Calculated properties

Sb2SeTe2 (R-3m), sheet, 1 layer; LDA; ΔE_f -0.08 eV atom⁻¹
Ti3CN2 (P-3m1); PBEsol (remark: doubtful: it includes the strain energy of another functional's geometry); ΔE_f -1.80 eV atom⁻¹
As2Se2S, two-dimensional crystal; PBE; ΔE_f -0.12 eV atom⁻¹
RbAsO2 (Pbcm); PBE+D3(BJ); ΔE_f -1.53 eV atom⁻¹
monoclinic CdPbSnS3 (Pm); r2SCAN; ΔE_f -0.58 eV atom⁻¹
TiNiSi2 (P4/mmm); PBE (remark: doubtful: it includes the strain energy of another functional's geometry); ΔE_f -0.49 eV atom⁻¹
orthorhombic Cd2HgZnS2Se2 (Aem2); r2SCAN; ΔE_f -0.65 eV atom⁻¹
trigonal Au3CuBi2In2Sn (P3m1); LDA; ΔE_f 0.03 eV atom⁻¹
trigonal HfSTe (P3m1), two-dimensional crystal, 1-layer-thick film; LDA (remark: doubtful: it includes the strain energy of another functional's geometry); ΔE_f -1.19 eV atom⁻¹
trigonal Ag2PdSn (P3m1); PET-OMAD-S (machine-learned potential); ΔE_f -0.04 eV atom⁻¹
monoclinic Ti4CoIrNi2Si4 (Pm); MACE-MPA-0 (machine-learned potential); ΔE_f -0.88 eV atom⁻¹
orthorhombic GeSn3O8 (Immm); r2SCAN (remark: doubtful: it includes the strain energy of another functional's geometry); ΔE_f -1.88 eV atom⁻¹